DFT results

crystal, symmetry, system, theory, remark, bulk elastic modulus [GPa]
Cr-Mn-In compound Cr2Mn3In, P4/mmm, -, MACE-MPA-0 (machine-learned potential), -, 108
Sr-Ag-Hg-Bi compound Sr2AgHgBi2, P3m1, "SL with (m, n) = (1, 1)", DFT-r2SCAN, doubtful: it relaxed to a cell whose proportions differ from the given one's by over 8%, 36
Pt-Mg compound PtMg3, Pm-3m, -, DFT-PBEsol, -, 80
Ta-Zr-In-Ga compound TaZrInGa, P4mm, -, DFT-HSE06, -, 129
Ti-Nb-Cu-Al compound TiNbCu4Al2, P4/mmm, "SL with (m, n) = (1, 1)", MACE-MPA-0 (machine-learned potential), -, 138
V3Cr3Au2, R-3, 2 + 2 superlattice, SevenNet-0 (machine-learned potential), -, 178
AlGaS2Te, Pmm2, "SL with (m, n) = (2, 2)", PET-OMat-S (machine-learned potential), -, 25
K2ScInO4, P-6m2, 2 + 2 superlattice, SevenNet-0 (machine-learned potential), -, 91
V-Ni-Pd compound V2Ni3Pd3, Pmmn, "SL with (m, n) = (2, 2)", PET-OMat-S (machine-learned potential), -, 189
Ca2SiGeO6, Fm-3m, "SL with (m, n) = (1, 1)", rigid-ion Morse (force field), -, 224
PtAuAl, Cmmm, 1 + 1 superlattice, PET-OMat-S (machine-learned potential), -, 144
Nb2CoIrSi2 (niobium cobalt iridium silicide), P-4m2, "SL with (m, n) = (1, 1)", PET-OMat-S (machine-learned potential), -, 186
Co-Ni-Pt compound Co3Ni3Pt2, Pmmm, "SL with (m, n) = (1, 1)", EAM (force field), -, 200
Co-Pt compound Co3Pt, P4/mmm, -, MACE-MPA-0 (machine-learned potential), -, 220
NiSiGe, P4/nmm, "SL with (m, n) = (1, 1)", DFT-HSE06, -, 142
LiCuSiS3, P1, "SL with (m, n) = (1, 1)", SevenNet-0 (machine-learned potential), -, 50